Simulation summary

compound & symmetry & system & expt. & functional & remark & result \\
\hline
rhombohedral aluminum carbide & - & temperature: 300 & - & Boltzmann equation in PET-MAD, on a structure that the potential relaxed and DFT didn't & - & relative weight of the Wigner coherence term in κ_lat at 300 K (BTE with an ML interatomic potential) 1.00 %; fraction of the scattering of heat-carrying phonons arising from four-phonon (4ph) processes at 300 K in a Boltzmann transport calculation with a machine learning interatomic potential (MLIP) 4.0 %; phonon mean-free-path at a normalised accumulated thermal conductivity of 0.5 at 300 K (Peierls–Boltzmann equation, ML interatomic potential) 50.7 nm; lattice thermal conductivity along the a axis at 300 K from the Boltzmann transport equation with a machine learning interatomic potential 30.36 W m-1 K-1; b-axis lattice thermal conductivity at 300 K (machine-learned interatomic potential, phonon BTE) 30.36 W m-1 K-1; c-axis lattice thermal conductivity at 300 K from the Boltzmann transport equation with a machine-learned potential 28.20 W m-1 K-1 \\
Ga₂Ag₂SeS₃ & C2, monoclinic & - & - & HSE06 hybrid DFT & - & theoretical minimum vertical gap between the valence and conduction bands 2.07 eV \\
TaMnLaCaO₆ & Pc, monoclinic & - & - & r²SCAN+U & - & density ρ 6.60 g/cm3 \\
HfSc₂Se₄ & Cmmm, orthorhombic & - & - & r2SCAN meta-GGA & - & volume per atom 22.5 A^3/atom \\
CuMg₂Ac(112) & Cmcm, orthorhombic & - & - & r2SCAN meta-GGA & - & E_vac − EF 3.39 eV \\
orthorhombic calcium metagermanate perovskite & - & - & density 5.17 g/cm³ (perovskite) & HSE06 hybrid DFT & - & theoretical minimum vertical gap between the valence and conduction bands 3.98 eV; density ρ 5.17 g/cm3; energy above the lowest-energy combination of other phases 95 meV per atom \\
Ti₃ON₃ & I4̄3m, cubic & - & - & r2SCAN meta-GGA & - & lowest principal value of ρe-ph at 300 K from r2SCAN with any correction for spin-orbit interaction 140.20 μΩ-cm \\
Bi₃La₄Te & I4/mmm, tetragonal & - & - & DFT (PBEsol) & - & density ρ 7.86 g/cm3; energy above the lowest-energy combination of other phases -2 meV per atom; density of states at the Fermi energy 0.32 per eV per atom \\
InCdSbTe & Pmn2₁, orthorhombic & - & - & r²SCAN+rVV10 & - & theoretical Eg 0.56 eV \\
Nb₃GaN₄ & Pm3̄m, cubic & - & - & r2SCAN meta-GGA & - & largest local moment 0.25 μ_B; volume magnetization μ0M 0.00 T; magnitude of the spin polarisation of the Fermi-level density of states 0.00 %; FM stabilisation energy against the most favourable competing order -8 meV per magnetic atom \\
Ta₅Y₁₁O₂₈ & C2/m, monoclinic & - & - & r2SCAN meta-GGA & - & density ρ 6.81 g/cm3; energy above the lowest-energy combination of other phases 28 meV per atom; atomisation energy per atom 7.37 eV/atom \\
Bi₂ErO₄I & P4/mmm, tetragonal & - & - & r²SCAN+rVV10 & 4f moments left out & net spin moment 0.00 Bohr magnetons per atom \\